Hf2GeSiO8 (I-4), uniaxially strained by -3% along [100] by PBEsol → c-axis lattice parameter 10.53 Å, calculated density 8.210 g/cm³, mean nearest-neighbour distance 1.778 Å, min. Hf–1NN distance 2.077 Å, longest center-to-vertex distance in the Hf coordination polyhedron 2.326 Å, average lateral strain 1.020 %